Simulation summary

[HISS] beta-trisilicon tetranitride, Ta-for-Si substitution, net spin 1 μB at charge -2 and 0 μB at charge -3: total mass-weighted distortion ΔQ (-2/-3) = 6.37 amu^½ Å, peak atomic displacement for the -2/-3 charge-state pair = 0.82 Å
[DD-r²SCAN] monoclinic hafnium(IV) oxide [P2₁/c], N in an interstitial position, net spin 1 μB at charge -2 and 0 μB at charge -3 (remark: one charge is never the lowest (negative U); the same atoms are lower as another defect): total mass-weighted distortion ΔQ (-2/-3) = 7.49 amu^½ Å, peak atomic displacement for the -2/-3 charge-state pair = 0.46 Å